First-principles data

We ran HSE06 on In2GaTe3 (space group P-3m1) (-2% biaxial strain in the (0001) plane) and found that its DOS within ~0.2 eV of EF is 0.404 states/eV per atom. When MoTaNb₄ (space group P3̄m1) is calculated with PBEsol, the DOS within ~0.2 eV of EF is 1.241 states/eV per atom, the Hill-averaged shear modulus GH is 40.11 GPa, the VRH Young's modulus is 112.8 GPa, the C11 is 249.2 GPa, the C12 is 168.4 GPa and the C13 is 180.1 GPa.